First-principles data

Task: estimate the DFT-HSE06 result for GaYN₂ (space group No. 141).
Answer: calculated bandgap energy 2.7 eV

Q: What does DFT-PBEsol give for Ga₂IrMn (space group No. 123)?
A: The calculated bandgap energy is 0.0 eV.

Task: estimate the DFT-PBE result for CoFeB (space group No. 38) (+1.5% uniaxial strain parallel to [100]).
Answer: calculated bandgap energy 0.0 eV

Q: What does DFT-r2SCAN give for AlTi₄C₂As (space group No. 187) (+3% uniaxial strain parallel to [1-100])?
A: The calculated bandgap energy is 0.0 eV.